rVV10 predicts that a two-dimensional structure of vanadium palladium telluride (VPdTe<sub>4</sub>) in Cm (1 monolayer) (remark: doubtful) has a WF of 4.74 eV.